Calculations on Pb substituting for Pt in Pt2Si in I4/mmm (1 in 16) with PBEsol yield a substitution energy of 4.03 eV.
Calculations on O$_{S}$ in Cu$_3$NbS$_2$Te$_2$ in Cmm2 (substitution level 1/8) with r2SCAN yield a substitution energy of -0.73 eV.